{"compound": "monoclinic In₅GaAs₃P₃", "space_group": "Pm", "method": "LDA", "ΔH_mix relative to In₅GaP₆ (Pm) and In₅GaAs₆ (Pm) [meV per atom]": 5.505}
{"compound": "orthorhombic Mo₃ReS₈", "space_group": "Imm2", "system": "antimony at the sulfur position (Sb_S) (site 2 of 4), 6.25% Sb", "method": "PBE+D3(BJ)", "remark": "doubtful", "DOS within ~0.4 eV of E_F [states/eV per atom]": 0.149}
{"compound": "TiTaC", "system": "(11-20) film, about 9 Å thick", "method": "r²SCAN", "computed bandgap energy [eV]": 0.00}
{"compound": "tetragonal Zn₄Se₂TeS(100) surface", "space_group": "I-42m", "system": "8.5 Å film", "method": "PBEsol", "computed minimum direct band gap [eV]": 0.642}
{"compound": "hexagonal TiMoN₂(11-20) surface", "space_group": "P-6m2", "system": "3.5 Å film", "method": "PBEsol", "computed bandgap energy [eV]": 0.00}
{"compound": "orthorhombic KLaSiCO₆", "space_group": "Pmn2₁", "method": "PBEsol", "CBM effective mass [m₀]": 0.60}
{"compound": "VSn3O8", "space_group": "Immm", "method": "PBEsol", "remark": "doubtful", "harmonic average of the effective mass of holes over crystal directions [m₀]": 2.054}
{"compound": "GaAl2N3", "space_group": "Cm", "method": "PBE", "formation energy per atom [eV per atom]": -1.06}